DFT results

RPBE//rev-vdW-DF2 run on reaction MoCl5(g) + 9 SiH3Cl(g) → MoSi2(s) + 7 SiCl2(g) + 27/2 H2(g) (remark: this method missed its lab check, putting depositions too far uphill) finished: reaction energy (electronic) = 4.65 eV, ΔG at 200 °C with each gas at 1 bar = -2.20 eV, ΔG at 300 °C with each gas at 1 bar = -3.46 eV, ΔG at 400 °C with each gas at 1 bar = -4.74 eV